Benchmark for K3Nd(PO4)2 (P21/m)

### Density
| source | value | notes |
|---|---|---|
| r²SCAN+rVV10 | 3.81 g/cm³ | calculated |
| r²SCAN | 3.74 g/cm³ | calculated |
| measured | 3.75 g/cm³ | monoclinic, from lattice constants |